Task: estimate the r²SCAN result for SbP₃O₉ (C222₁, orthorhombic).
Answer: n (E ∥ a) 1.714, refractive index for light polarized along the b axis 1.738 and refractive index for polarisation parallel to the c-axis 1.741